Computed values

## clean W(110) surface, reaction Mo(CO)6 → Mo(CO)6* (between the inhibitors) at a full inhibitor layer of (dimethylamino)trimethylsilane (bound by SiMe3(NMe2) → SiC5H14N* + ½ H2; 2.0 per nm²), 1.48 nm² cell, gas at 10 Pa
transition-state theory on optB88-vdW//r2SCAN+rVV10 results
remark: not checked against measurements; from a constrained structure, not a true saddle; the inhibitors move aside, over an unknown barrier; the top may be a constrained point on the way into the layer; with estimated vibrations
log10(net TOF / s⁻¹) at 150 °C, without competing reactions: 2.0
log10(net TOF / s⁻¹) at 250 °C, without competing reactions: 1.2
log10(net TOF / s⁻¹) at 350 °C, without competing reactions: 0.7